{"formula": "NaPt3B", "sg": "P6/mmm", "case": "neutral Na vacancy (14-fold site), 30-atom cell", "xc": "r²SCAN", "near-Fermi-level density of states (DOS, window half-width ≈ 0.4 eV) [states/eV per atom]": 0.281}
{"formula": "Mg5Pb", "sg": "P-62m", "case": "In substituting for Mg (next to 10 Mg and 2 Pb), 1 in 30", "xc": "GGA-PBEsol", "near-Fermi-level density of states (DOS, window half-width ≈ 0.4 eV) [states/eV per atom]": 0.419}
{"formula": "rock salt HfN", "case": "C_i^{×}, cell size N_atoms = 32", "xc": "GGA-PBE", "near-Fermi-level density of states (DOS, window half-width ≈ 0.4 eV) [states/eV per atom]": 0.275}
{"formula": "hexagonal Au3Ag3Sn2", "sg": "P-6m2, hexagonal", "case": "Bi_Sn (site 1 of 2), 25% Bi doping", "xc": "GGA-PBEsol", "remark": "doubtful", "near-Fermi-level density of states (DOS, window half-width ≈ 0.4 eV) [states/eV per atom]": 0.278}
{"formula": "bct In", "xc": "GGA-PBE", "near-Fermi-level density of states (DOS, window half-width ≈ 0.4 eV) [states/eV per atom]": 0.425}
{"formula": "trigonal HfZrCN", "sg": "P3m1, trigonal", "case": "V_N^{×}, cell size N_atoms = 36", "xc": "GGA-PBE", "near-Fermi-level density of states (DOS, window half-width ≈ 0.4 eV) [states/eV per atom]": 0.297}
{"formula": "monoclinic NbMoSi3C5", "sg": "Cm, monoclinic", "xc": "r²SCAN", "near-Fermi-level density of states (DOS, window half-width ≈ 0.4 eV) [states/eV per atom]": 0.463, "enthalpy of mixing ΔH_mix from the Imm2 end members Nb2Si3C5 and Mo2Si3C5 [meV atom⁻¹]": 4.235}
{"formula": "orthorhombic YNiC2", "sg": "Amm2, orthorhombic", "case": "Pd_Ni, sublattice concentration 1/8", "xc": "r²SCAN", "near-Fermi-level density of states (DOS, window half-width ≈ 0.4 eV) [states/eV per atom]": 0.287}